| compound | space group | system | method | γ_surf [J/m2] |
|---|---|---|---|---|
| W6Fe7 | R-3m | (01-12) surface, ending in half a plane of Fe over W, Fe and W2Fe2 | r2SCAN | 3.17 |